1. rhombohedral Ti2Al4C5 [R-3m]: DFT (r2SCAN) Ti-site Vzz 0.03 ×10²¹ V/m²